DFT results

At the PBE level, the (111) L12 Fe3Ge surface (8.3 Å film) shows an average DOS within approximately ±0.2 eV of the Fermi level of 0.655 states/eV per atom, a near-EF spin polarization of -55.76 % and a highest spin magnetic moment among all atomic sites of 2.305 μ_B. At the LDA level, the (100) orthorhombic CoP surface (10.0 Å film) shows an average DOS within approximately ±0.2 eV of the Fermi level of 0.592 states/eV per atom. According to PBE, B19 MoIr (Pmma) has an average DOS within approximately ±0.2 eV of the Fermi level of 0.702 states/eV per atom and a Fermi velocity averaged over the Fermi surface of 5.512 10⁵ m/s. At the PBE level, the (11-20) NbMoN2 surface (P63/mmc, no. 194) (5.8 Å film) shows an average DOS within approximately ±0.2 eV of the Fermi level of 0.922 states/eV per atom. At the PBEsol level, CoNi2Si6 (I4/mmm) shows an average DOS within approximately ±0.2 eV of the Fermi level of 0.169 states/eV per atom. At the PBE level, diamond-cubic Ge (Fd-3m) shows an average DOS within approximately ±0.2 eV of the Fermi level of 0.030 states/eV per atom. At the revPBE level, Ag3Zn (Pm-3m) (remark: doubtful) shows an average DOS within approximately ±0.2 eV of the Fermi level of 0.264 states/eV per atom. At the PBE+D3(BJ) level, ordered Hf0.5Zr0.5Se3 (Pm, no. 6) shows an average DOS within approximately ±0.2 eV of the Fermi level of 0.144 states/eV per atom.